GGA-PBEsol predicts that Ni2Au2In3Sn (Pmm2) has an average DOS within approximately ±0.2 eV of the Fermi level of 0.422 states/eV per atom.
r²SCAN predicts that Y2Mn3NiSi4 (P-4m2) has an average DOS within approximately ±0.2 eV of the Fermi level of 0.435 states/eV per atom and a largest on-site spin moment of 3.339 μ_B.
optB88-vdW predicts that GeGa2Te4 (R-3m) has an average DOS within approximately ±0.2 eV of the Fermi level of 0.336 states/eV per atom.
optPBE-vdW gives Y3PdIn5 (P-62m) (+0.75% uniaxial strain along [1-100]) an average DOS within approximately ±0.2 eV of the Fermi level of 0.337 states/eV per atom.
HSE03 predicts that ordered YTa0.5Nb0.5Si (P-4m2) has an average DOS within approximately ±0.2 eV of the Fermi level of 0.938 states/eV per atom.
r2SCAN+SOC predicts that TaMnNi5Rh (Pmmm) has an average DOS within approximately ±0.2 eV of the Fermi level of 0.660 states/eV per atom, a largest on-site spin moment of 3.818 μ_B and a maximum absolute site-resolved orbital moment m_orb of 0.018 μ_B.
revTPSS gives Cd2WVN4 (P-6m2) an average DOS within approximately ±0.2 eV of the Fermi level of 0.276 states/eV per atom, a spin polarization near the Fermi level of -66.54 % and a largest on-site spin moment of 0.661 μ_B.
r²SCAN gives FePdNi6 (P4/mmm) an average DOS within approximately ±0.2 eV of the Fermi level of 0.906 states/eV per atom, a spin polarization near the Fermi level of -70.07 %, a Voigt–Reuss–Hill shear modulus of 91.29 GPa, a modulus of elasticity (Hill average) of 238.7 GPa, an elastic stiffness c11 of 340.0 GPa and an elastic stiffness c12 of 104.8 GPa.
GGA-PBEsol predicts that Fe3Co4Pd3 (P3m1) has an average DOS within approximately ±0.2 eV of the Fermi level of 1.039 states/eV per atom, a spin polarization near the Fermi level of -65.80 % and a largest on-site spin moment of 2.715 μ_B.
MS2 predicts that Mn2Ga3 (P-3m1) (-1.2% biaxial strain in the (0001) plane) has an average DOS within approximately ±0.2 eV of the Fermi level of 0.669 states/eV per atom, a spin polarization near the Fermi level of 27.20 % and a largest on-site spin moment of 1.816 μ_B.
v2-sregTM predicts that LaPd2 (Fd-3m) has an average DOS within approximately ±0.2 eV of the Fermi level of 0.499 states/eV per atom.
HSE12s gives Sc4PtNi2Al (R-3m) (-1% biaxial strain in the (0001) plane) an average DOS within approximately ±0.2 eV of the Fermi level of 0.495 states/eV per atom, a total energy per atom referenced to zero strain of 2.109 meV atom⁻¹ and a direction-averaged in-plane stress σ_ip (positive for tension) of -1.940 GPa.
PBEsol+SOC gives CoPt2Cu3 (Pmmm) an average DOS within approximately ±0.2 eV of the Fermi level of 0.735 states/eV per atom, a largest on-site spin moment of 1.817 μ_B and a maximum absolute site-resolved orbital moment m_orb of 0.069 μ_B.
r²SCAN predicts that In4Sn3 (R-3m) has an average DOS within approximately ±0.2 eV of the Fermi level of 0.516 states/eV per atom.
r²SCAN predicts that PdPtCoTe6 (P312) has an average DOS within approximately ±0.2 eV of the Fermi level of 0.293 states/eV per atom.
GGA-PBEsol gives Fe8CoNi (P3m1) an average DOS within approximately ±0.2 eV of the Fermi level of 1.249 states/eV per atom, a spin polarization near the Fermi level of -1.63 % and a largest on-site spin moment of 1.373 μ_B.